First-principles data

We ran GW (G₀W₀@HSE06) on tetrachloroplumbane (PbCl4) (C2/c) (under 1.5 GPa pressure) and found that its calculated Eg^dir is 3.901 eV. When zinc orthogermanate (Zn2GeO4) (Imma) (keeping the Zn2SiO4 lattice) is calculated with PBEsol, the calculated Eg^dir is 1.344 eV. Experimentally, unstrained Zn2GeO4 (willemite, R-3) has a band gap of 4.6 eV. When cobalt diarsenide (CoAs2) (P21/c) is calculated with HSE06, the calculated Eg^dir is 0.362 eV. As measured, it has a band gap of 0.35 eV (thermal gap, approximate). We ran PBEsol on In2ScYN4 (I-4m2) (under biaxial strain of +4.5% in the (001) plane) and found that its calculated Eg^dir is 1.465 eV.